At the rev-vdW-DF2 level, the reaction Si(CH3)2(OC(CF3)(CHC(CF3)(O)))* → hfac* + Si(CH3)2* on Ru(0001) (hfac: hexafluoroacetylacetonate) (remark: not checked against measurements) shows a reaction energy (each species adsorbed separately) of 0.08 eV.
According to rev-vdW-DF2, the reaction CHOH* → COH* + H* on Mo(111) (remark: not checked against measurements) has a reaction energy (each species adsorbed separately) of -0.52 eV.